Simulation summary

Formula	Space group	System	Functional	Remark	Result
RhZr8	I4/mmm	with the lattice vectors of Nb8Rh	BEEF-vdW	-	calculated band gap 0.0 eV
Zn4La3Si2	P-62m	-	HSE06 hybrid DFT	-	lowest optical phonon at the zone centre (negative if imaginary) 79.01 cm⁻¹
Pb2VMo2Se10	P-3m1	-	rVV10	-	calculated band gap 0.0 eV
MnC18N5H16O4	P-1	ε_[001] = +4.5%, uniaxial	mBEEF	doubtful	hole mass (harmonic mean over directions) 1.473 m_e
Pb2CdBr6	P-31m	-1.5% uniaxial strain along [11-20], other dimensions held	DFT-LDA	-	energy relative to the unstrained cell 0.996 meV/atom; uniaxial stress, positive in tension -0.729 GPa
Cu2Ta	Fd-3m	-0.8% equibiaxial strain in (110)	GGA-PBEsol	-	density of states within about 0.2 eV of the Fermi level 1.700 states/eV per atom; energy relative to the unstrained cell 1.404 meV/atom; mean in-plane stress, positive in tension -2.094 GPa
NbWO4	I41md	-	r2SCAN meta-GGA	-	volume 11 Å³/atom
Cu2MgI4	I-42m	-	MACE-MPA-0+D3(BJ) (machine-learned potential)	-	lowest optical phonon at the zone centre (negative if imaginary) 40.40 cm⁻¹